According to HSE06 on r2SCAN geometries, an O atom (bonded to 1 Ga and 2 Zn; 3.48 Å from the defect) at interstitial H (charge -1; as a hydroxyl; nearest metals Zn at 2.4 Å, In at 2.5 Å, In at 2.5 Å, In at 2.6 Å and Ga at 2.9 Å) in a-InGaZnO$_{4}$ (low density, 5.53 g/cc) (remark: such values missed their lab check; a learned potential made the glass; it may ionize in a larger cell; metals trap two of the electrons, and in HSE06 such forms are almost never as stable as charge +1; the sign means little, as η is near 1) has a quadrupole coupling C_Q of ¹⁷O of 5.23 MHz.